Computed values

compound & theory & height h of Hf above the top atoms of the bare surface [Å] & distance of Hf from the ideal lattice position [Å] & shortest d(Hf–Si) [Å] & q$_{Bader}$(Hf) [e] & maximum host-atom displacement Δr$_{max}$ [Å] \\
\hline
substitutional Hf at the Mo site 0.1 Å below the Mo/Si-terminated (110) surface of tetragonal MoSi$_2$ & rev-vdW-DF2 & 0.26 & 0.36 & 2.71 & 1.17 & 0.10 \\